First-principles data

Q: What does DFT (PBEsol) give for Ga8Si3GeO4 (C2) (-3% biaxial strain in the (100) plane)?
A: The calculated E_gap is 0.00 eV.